* LaPd₄Ge₂ in P4₂/mnm, substitutional Sn on the Ge site, sublattice concentration 1/8: PET-OMat-S (machine-learned potential) substitution energy 0.4 eV